* a-InGaZnO$_{4}$ obtained at a quenching rate of 3 K ps⁻¹, O atom (bonded to 2 In and 2 Ga; 3.28 Å from the defect) at an O vacancy (charge 0; the missing O was bonded to 1 In, 1 Ga and 1 Zn; nearest metals Ga at 1.5 Å, Zn at 1.8 Å, In at 1.8 Å, In at 3.4 Å and Zn at 3.4 Å): r²SCAN (remark: such values missed their lab check; a learned potential made the glass; the sign means little, as η is near 1) quadrupole coupling C_Q of ¹⁷O -3.82 MHz, field-gradient asymmetry η 0.93